| compound | symmetry | case | theory | computed min. direct gap [eV] |
|---|---|---|---|---|
| magnesium selenate(100) surface | I-4 | 5.4 Å thick layer | LDA | 3.923 |
| BaO | - | (10-10) film, about 8 Å thick, with Sr for the outermost Ba | HSE06 | 2.993 |